Simulation summary

crystal & symmetry & method & result \\
\hline
NaZnAlN$_{2}$ & P2/m, #10 & DFT-r2SCAN & net magnetic moment μ 0.0 μB/atom \\
Mg3VO4 & Pm-3m & a learned potential, at 300 K with vibrations, on a structure that the potential relaxed and DFT didn't & vibrationally corrected equilibrium volume at 300 K (machine learning interatomic potential) 9.56 A^3/atom \\